Computed values

* low-density amorphous InGaZnO4 (4.75 g/cm³), O atom (bonded to 1 In, 1 Ga and 1 Zn; 3.28 Å from the defect) at an O vacancy (charge +2; the missing O was bonded to 2 Ga and 2 Zn; nearest metals Ga at 1.7 Å, Zn at 2.1 Å, Ga at 2.5 Å, Zn at 2.7 Å and Ga at 3.1 Å): r2SCAN meta-GGA (remark: such values missed their lab check; a learned potential made the glass; includes a lasting rearrangement of the glass) C_Q(¹⁷O) 4.69 MHz, electric field gradient asymmetry parameter 0.76
* the reaction Ni(CH2CHCH2)(Cp)* + H* → Ni(Cp)* + CH3CHCH2* on Al-terminated NiAl(100): harmonic transition-state theory on rev-vdW-DF2 (remark: this method missed its lab check on barriers; no saddle was found on the path) log10(k_f/s⁻¹) at 200 °C, per site at unit coverages 3.5, log10(k_f/s⁻¹) at 300 °C, per site at unit coverages 5.2, log10(k_f/s⁻¹) at 400 °C, per site at unit coverages 6.5, lg(k_rev/s⁻¹) at 300 °C, site-normalised, unit coverages -2.2